Computed values

ilmenite-type NiMnO₃ was studied in r²SCAN+U, where its bulk modulus equals 206 GPa.
Hf₄AsN₄Te (Pmmm, no. 47) was studied in DFT-r2SCAN, where its bulk modulus equals 122 GPa.
Within DFT-r2SCAN, K₂CuVSe₄ (Fddd, no. 70) is found to have a bulk modulus of 20 GPa.
LiNd₃CuHf(SO₄)₄(TeO₃)₄ (P1, no. 1) was studied in r²SCAN+U, where its bulk modulus equals 52 GPa.
Within DFT-r2SCAN, TmHfN₂ (P6₃/mmc, no. 194) is found to have a bulk modulus of 230 GPa.
Within r²SCAN+rVV10, La₃SbTe₂ (P3̄m1, no. 164) is found to have a bulk modulus of 59 GPa.
Within DFT-r2SCAN, Sc₆C₃Sb₂HF (P3m1, no. 156) is found to have a bulk modulus of 113 GPa.
CaAgAsO4 (Cmcm) was studied in DFT-r2SCAN, where its bulk modulus equals 96 GPa.
Within r²SCAN+rVV10, CsTaW8Se6S12 (P63/mmc) is found to have a bulk modulus of 31 GPa.
Ra2Ni9B6 (R-3c) was studied in DFT-r2SCAN, where its bulk modulus equals 156 GPa.
Bi3AsSe3 (P21/m) was studied in r²SCAN+rVV10, where its bulk modulus equals 30 GPa.
HfTiZn3Ga2Ge (Pmmm) was studied in DFT-r2SCAN, where its bulk modulus equals 116 GPa.
LiCoC₄O₄ (P4̄3m, no. 215) was studied in r²SCAN+rVV10, where its bulk modulus equals 34 GPa.